Calculations on Zn substituting for Cd in CdGeN2 [I-42d] (1 in 10) with DFT (PBEsol) yield a substitution energy E_sub of -0.64 eV.
Calculations on a cadmium dopant on an aluminum site (site 3 of 3) in tetragonal InGaAl2P4 [#115] (1 in 8) with hybrid DFT (HSE06) yield a substitution energy E_sub of 2.29 eV.